Simulation summary

Task: estimate the HSE06 result for C at the Si site with added H near the SiO₂/Si(001) interface, interface structure 3 (3.6 angstroms inside the silicon from interface 1) (remark: one site in one model; this method missed its lab check).
Answer: isotropic hyperfine coupling constant A_iso of the 29Si nucleus with the most spin density, charge state 0 -197.1 MHz